Calculated properties

compound, symmetry, method, result
CsRbCaFI3, #44, r2SCAN, lowest zone-centre optic mode frequency (negative when imaginary) 25.50 cm^-1; average ε∞ 2.920; n∞ (orientational average) 1.709
HfTiBS, #186, HSE06, lowest zone-centre optic mode frequency (negative when imaginary) 86.95 cm^-1
Ti2HfBi, #123, HSE12s, lowest zone-centre optic mode frequency (negative when imaginary) 99.88 cm^-1
Ca2ThS4, #65, r2SCAN, lowest zone-centre optic mode frequency (negative when imaginary) 61.75 cm^-1; average ε∞ 4.505; n∞ (orientational average) 2.122